r2SCAN+rVV10 with HSE06 band edges predicts that cubic SrTiO$_3$(110) with a cubic SnTe(110) overlayer has a VBO (SnTe − SrTiO$_3$) of 3.33 eV and a CBO (SnTe − SrTiO$_3$) of 0.249 eV.
r2SCAN+rVV10 with HSE06 band edges predicts that cubic Si(100) with a cubic Ar(100) overlayer, lattice match 2 has a VBO (Ar − Si) of -5.77 eV and a CBO (Ar − Si) of 3.53 eV.